Simulation summary

- Ta4MoCN4 (Amm2, No. 38): r²SCAN+rVV10 crystal binding energy relative to isolated atoms 7.78 eV/atom, N(EF) 0.04 per eV per atom
- Ba2Be2O(BO3)2 (P312, No. 149): DFT-r2SCAN mean atomic volume 12.4 Å^3/atom
- UIrAl (P-62m): DFT-r2SCAN mass per unit volume 13.34 g/cm³, crystal binding energy relative to isolated atoms 6.20 eV/atom, N(EF) 0.60 per eV per atom
- TaFe4As2 (P42/mnm, No. 136), double counting: fixed, kelvin: 600: PBEsol+DMFT at 600 K with a fixed double counting smaller of the magnetic-ion shares of the valence and conduction band edge states in DMFT, taken as 0 when no gap exists or a wide band sets it 0.0 %